Calculated properties

Compound	Space group	Case	Method	Volume per atom [Å^3/atom]
ordered Hg0.25Zn0.75Te	Amm2, #38	-3% [010] uniaxial strain	DFT (PBEsol)	29.2
Zr5Mn5Si6	P31m, #157	-	DFT (PBE)	15.8
Si5C3Ge2	P3m1, #156	-	SCAN	13.5
HfZr3O8	Amm2	+1.5% biaxial strain in the (001) plane	DFT (PBEsol)	11.3